Computed values

* ordered In0.375Ga0.125Al0.5P (space group Pm), neutral P vacancy (V_P) (site 2 of 8), 32-site supercell: DD-RSH-CAM (remark: doubtful) net spin moment of the cell 0.500 μB, largest spin moment on one atom 0.075 μB
* U2RhC2 (space group I4/mmm), (001) surface, 12.3 Å film: PBEsol+SOC net moment 0.3 μB/atom
* Mg2ScSn3, (100) film, about 9 Å thick ({110} on the underlying tetragonal axes), with Cd for the outermost Mg: DFT (LDA) work function 4.3 eV
* AcGaF6(11-20) surface (space group R-3m), 10.7-Å-thick slab: HISS calculated smallest direct gap 9.566 eV
* Ga3PAs2 (space group C2), (100) surface, 5.9 Å film: vdW-DF-cx electron affinity 4.7 eV
* In3PAs2 (space group P-3m1): DFT-r2SCAN density of states within about 0.4 eV of the Fermi level 0.431 states/eV per atom
* Zr2N2O(101) surface (space group I4/mmm), 3.8-Å-thick slab: HISS calculated band gap 4.5 eV
* PtCoNi2B4 (space group Pm): DFT-r2SCAN lattice constant a 3.945 Å, lattice constant b 3.031 Å, lattice constant c 5.760 Å, density 9.997 g/cm³, mean distance to the nearest neighbour 1.963 Å, mean distance from Pt to its 7 nearest neighbours 2.289 Å